First-principles data

reaction Ru(acac)2(CO)2(g) + 6 Zn(C2H5)2(g) → Ru(s) + 6 Zn(g) + 15 C2H4(g) + 6 CO(g) + 7 H2(g), acac: acetylacetonate
functional: rev-vdW-DF2
remark: this method missed its lab check, putting depositions too far uphill
reaction energy from total electronic energies: 21.56 eV
Gibbs reaction energy at 200 °C, all gases at 1 bar each: 1.69 eV
Gibbs reaction energy at 300 °C, all gases at 1 bar each: -1.92 eV
Gibbs reaction energy at 400 °C, all gases at 1 bar each: -5.50 eV

reaction MoO2Cl2(g) + CH3OH(g) → Mo(s) + CO2(g) + 2 HCl(g) + H2O(g)
functional: r2SCAN+rVV10//rev-vdW-DF2
remark: this method missed its lab check, putting depositions too far uphill
reaction energy from total electronic energies: 1.36 eV
Gibbs reaction energy at 200 °C, all gases at 1 bar each: 0.04 eV
Gibbs reaction energy at 300 °C, all gases at 1 bar each: -0.20 eV
Gibbs reaction energy at 400 °C, all gases at 1 bar each: -0.44 eV

reaction Rh(cod)Cp(g) + 26 HCOOH(g) → Rh(s) + 39 CO(g) + 43/2 H2(g) + 13 H2O(g), cod: 1,5-cyclooctadiene
functional: RPBE//rev-vdW-DF2
remark: this method missed its lab check, putting depositions too far uphill
reaction energy from total electronic energies: 34.64 eV
Gibbs reaction energy at 200 °C, all gases at 1 bar each: -3.66 eV
Gibbs reaction energy at 300 °C, all gases at 1 bar each: -10.26 eV
Gibbs reaction energy at 400 °C, all gases at 1 bar each: -16.89 eV